First-principles data

Compound	Space group	Theory	Optical dielectric constant ε_∞ (PBEsol)
LaBr₄O₄Cl	P1̄, No. 2	PBEsol, on the structure from r2SCAN+rVV10	4.75